{"compound": "reaction Co(EtCp)2* → Co(cyclo[C(CHCH3)CHCHCHCH])(EtCp)* + H* on Al/Co-terminated CoAl(110)", "method": "RPBE//rev-vdW-DF2", "remark": "the reactant is unbound in this method, so this means little", "barrier height from the adsorbed reactant to the transition state [eV]": 0.77}
{"compound": "cleavage of a bond to H in BHOCH(CH2N(CH3)2)(CH3)* forming BOCH(CH2N(CH3)2)(CH3)* and H* on nickel (111)", "method": "rev-vdW-DF2", "remark": "this method missed its lab check", "barrier height from the adsorbed reactant to the transition state [eV]": 0.12}
{"compound": "W (tungsten)", "space_group": "Im-3m, #229", "system": "Si solute substituting for W at the 71° mixed dislocation with Burgers vector 1/2⟨111⟩, Burgers vector b = 1/2⟨111⟩, ξ = ⟨111⟩, glide on (110), linear defect density of 1 per 8.2 Å", "method": "r²SCAN on PBEsol geometries", "remark": "this method missed its lab check", "E_b to the dislocation, positive if attractive [eV]": 1.49}
{"compound": "wurtzite GaN", "space_group": "P63mc", "system": "As on Ga's site, charge +2, no free-carrier scattering, averaged over directions", "method": "HSE06 (partly with r²SCAN force constants) + T-matrix and Boltzmann transport", "remark": "the same calculation in r2SCAN missed its lab check on dopants that give free carriers; the defect's scattering is probably a little low", "defect concentration for a 10% reduction in lattice thermal conductivity at 300 K [per cm³]": 2.4e+19, "defect concentration for a 50% reduction in lattice thermal conductivity at 300 K [per cm³]": 5.9e+20}
{"compound": "L12 NbRh3", "method": "PBEsol + Boltzmann transport with electron-phonon scattering", "remark": "the same calculation in r2SCAN missed its lab check on Hall coefficients for a constant mean free path", "ordinary low-field Hall coefficient R_H at 295 K (negative for electrons) [×10⁻¹⁰ m³/C]": 3.54, "lattice-scattering-limited Hall mobility at 295 K [cm² V⁻¹ s⁻¹]": 44}
{"compound": "dissociative electron attachment to gas-phase CuF2 yielding CuF⁻ + F", "method": "CCSD(T)//ωB97X-D3(BJ)", "remark": "not checked against measurements", "thermochemical threshold at 0 K [eV]": 2.56}
{"compound": "clean (110) surface of molybdenum", "system": "MoCl5 adsorbed on a full inhibitor layer of tris(dimethylamino)(methyl)silane (bound by SiMe(NMe2)3 → SiC5H15N2* + C2H6N*; 1.3 per nm²), 1.54 nm² periodic slab model", "method": "transition-state theory on optB88-vdW//r²SCAN+rVV10", "remark": "not checked against measurements; the adsorbed precursor is ionized, so this holds only at about one per cell; with estimated vibrations", "E_a(molecular desorption, 400 °C) in the Arrhenius rate law [eV]": 1.97, "log10(k_des/s⁻¹) for molecular desorption at 250 °C": -2.1, "log10(k_des/s⁻¹) for molecular desorption at 400 °C": 2.1, "log10(k_des/s⁻¹) for molecular desorption at 550 °C": 4.8}
{"compound": "amorphous-phase InGaZnO4", "system": "O atom (bonded to 2 In, 1 Ga and 1 Zn; 3.87 Å from the defect) at an O vacancy holding one H (charge +1; as H on metal; the missing O was bonded to 1 In, 1 Ga and 1 Zn; nearest metals Ga at 1.8 Å, Zn at 2.1 Å, In at 2.4 Å, Zn at 3.0 Å and Ga at 3.5 Å)", "method": "HSE06 on r²SCAN geometries", "remark": "such values missed their lab check; a learned potential made the glass; includes a lasting rearrangement of the glass", "¹⁷O C_Q [MHz]": -2.42}
{"compound": "WSi2 (tungsten disilicide)", "space_group": "I4/mmm, #139", "system": "free-standing (101) slab, 2.97 nm thick,, slab of 30 atomic layers cleaved to leave Si 0.99 Å above the underlying W plane on each face", "method": "RPBE on rescaled r²SCAN geometries", "N(E_F) [states/(eV atom)]": 0.273}
{"compound": "hydrogenated amorphous silicon carbonitride (SiCN:H) with 39% H (modelled as Si36N22C28H54)", "system": "reaction Si-CH3 + HCl → Si-Cl + CH4 of one molecule with one Si-CH3 bond, at one 1.87 Å bond picked as typical, with the attacked Si bonded to 4 C, and the leaving C to 3 H and 1 Si at angles of 111°, 111° and 112° to the bond", "method": "transition-state theory on r²SCAN+rVV10", "remark": "not checked against measurements; the glass is a bond-switching model; a higher saddle may lie on the way; no tunnelling or back reaction", "lg A at 900 °C (prefactor A in s⁻¹, incl. ZPVE contribution)": 13.1}
{"compound": "substitutional Na on the Ta site in amorphous Ta4N5", "system": "average over sites", "method": "DFT (r2SCAN)", "remark": "not checked against measurements; a learned potential made the glass", "E_sub with μ_Na and μ_Ta set to the bulk elements [eV]": 0.96}
{"compound": "the gas-phase ion-pair formation e⁻ + Mo(tBu)Cl5 → MoCl5⁻ + tBu⁺ + e⁻", "method": "ωB97M-V//ωB97X-D3(BJ)", "remark": "not checked against measurements; far from the other functionals; the neutral has a lower form", "thermochemical threshold at 0 K [eV]": 2.29}